Formula	System	Method	TS distance between the As and Ga atoms that become bonded [Å]	TS distance between the H and As atoms that become bonded [Å]	d(As–H) at the TS (bond cleaved) [Å]	Lower bound on the size of the imaginary frequency along the reaction coordinate at the TS [1/cm]
clean GaAs(001)-c(4×4)α	reaction AsH2C(CH3)3(g) → AsHC(CH3)3* + H* (dissociative adsorption; AsHC(CH3)3 goes to the Ga atom and H to the As atom) at the two atoms of one dimer (bare Ga and bare As), the dimer is the middle one of its block, 1.28 nm² cell	r²SCAN+rVV10	2.44	1.81	1.86	718